{"compound": "hydroxylated monoclinic HfO2(-111), with 2.3 terminal OH and 2.3 bridging OH per nm²", "system": "band of the symmetric Al-C stretch of CH2 bonded to Al and C (mixed with the Hf-O stretch of OH bonded to Al and Hf; one mode per cell) at the reacting site after the step O-H* + AlEt3 → O-AlEt2* + C2H6, 1.3 nm² cell", "method": "DFT (PBEsol)", "remark": "not checked against measurements; the product may have lower forms", "infrared intensity (per cell, field normal to the surface) [km/mol]": 1.0}